Computed values

According to PET-OMat-S (machine-learned potential), B2 NiGa in Pm-3m (on the lattice of NiAl) has a G_H of 49.08 GPa, a polycrystalline Young's modulus (Hill) of 134.3 GPa, a second-order elastic constant C11 of 195.9 GPa, a second-order elastic constant C12 of 157.4 GPa, a second-order elastic constant C44 of 89.98 GPa and a Poisson's ratio (Hill) of 0.368.
At the PBE+U level, CaEu2Ga3Si3 in P6_3/mmc, No. 194 shows a largest atomic spin magnetic moment of 6.720 μB.
According to PBE+U, MnHg3OF6 in P63mc has a formation energy from the elements of -1.81 eV/atom.
At the GGA-PBE level, BaCaTi2O6 in P4mm, No. 99 ((001) plane strained biaxially by +2%, remaining dimensions unchanged) shows a theoretical E_gap of 2.07 eV.
According to rVV10, Sc2Ge2S5 in P-3m1, No. 164 has a second-order elastic constant C13 of 21.95 GPa, a second-order elastic constant C33 of 63.11 GPa and a second-order elastic constant C44 of 13.86 GPa.
According to GGA-PBE, La2Fe2AlB2 in C2/c, No. 15 has an average volume per atom of 16.0 Å3/atom.
According to PET-OMat-S (machine-learned potential), Sc2InGaO6 in R3 (-0.75% biaxial strain in the (0001) plane) has an E(ε) − E(0) of 1.344 meV/atom and a ⟨σ_∥⟩ (tension positive) of -2.550 GPa.
According to DFT-LDA, Cs2LiIrC6N6 in Fm-3m, No. 225 ((001) biaxial strain, ε = +2.4%) has a theoretical E_gap of 5.18 eV.